Calculated properties

compound & space group & method & remark & LaAlO$_3$–LaScO$_3$ mixing energy (R$\bar{3}$c endmembers as reference) [meV atom⁻¹] \\
\hline
rhombohedral La$_2$ScAlO$_6$ & R$\bar{3}$ & PBE & doubtful: it includes the strain energy of another functional's geometry & 6.936 \\